First-principles data

According to r2SCAN, Mg$_5$Zn [Pmma, #51] has a bulk modulus B of 43 GPa.